First-principles data

Within r2SCAN molecular dynamics, the recoil ejection of Hf from the surface of initially bare monoclinic HfO2(-111), then modified (O replaced by 2 F: 3.1 per nm²) (kick along the outward normal to the Hf atom, which has 4 Hf-O and 3 Hf-F bonds to the surface and lies 1.78 Å below the highest atom, 1.31 nm² cell at 0 K, one trajectory after a recoil of 23.71 eV, the departing fragment being the kicked atoms with any ligands that hung on them, less any that have broken away) is found to have a kinetic energy associated with the fragment's normal velocity at 120.14 fs of 0.89 eV, a kinetic energy associated with the fragment's normal velocity at 169.47 fs of 1.09 eV, a kinetic energy associated with the fragment's normal velocity at 212.8 fs of 1.80 eV and a kinetic energy associated with the fragment's normal velocity at 254.72 fs of 0.71 eV.